Computed values

Na-doped CdTe (F-43m, 4.5×10²⁰ cm⁻³, 3.12% of Cd sites substituted), periodic array of neutral dopants, at the undoped r2SCAN+rVV10 lattice, no spin-orbit coupling | TASK on r2SCAN geometries (remark: not checked against measurements) | band velocity relative to the undoped band's (corrected for the array's band folding, at the Fermi surface): 0.94 | spectral weight kept by the unfolded band (at the Fermi surface): 94 % | share of the band on Na (at the Fermi surface): 0.1 % | share of the band on the replaced atom before doping (at the Fermi surface): 0.5 %
AlN (space group P63mc) doped with 1.3×10²¹ cm⁻³ In (2.78% of the Al sublattice), periodic array of neutral dopants, at the undoped r2SCAN lattice, no spin-orbit coupling | HSE06 on r2SCAN geometries (remark: not checked against measurements) | band velocity relative to the undoped band's (corrected for the array's band folding, conduction band, at the level that one electron per dopant would reach): 0.91 | spectral weight kept by the unfolded band (conduction band, at the level that one electron per dopant would reach): 66 % | share of the band on In (conduction band, at the level that one electron per dopant would reach): 19 % | share of the band on the replaced atom before doping (conduction band, at the level that one electron per dopant would reach): 2.0 %